First-principles data

With rev-vdW-DF2, we obtain for the band of the O-H stretch of weakly hydrogen-bonded OH bonded to Si (one mode per cell) at the reacting site after the step O-H* + (O)2Hf(C5H5)(NMe2)* → (O)3Hf(C5H5)* + HNMe2 (earlier: HfCp(NMe2)3 binds at O-H and loses NMe2 as HNMe2, then the grafted group loses NMe2 as HNMe2 to another O-H) on OH-terminated amorphous SiO2 (4.1 OH nm⁻²) (cell area 1.5 nm²) (remark: one small patch, and a learned potential made the glass; the product may have lower forms) a mean length of the bonds involved in the stretch of 0.973 angstrom.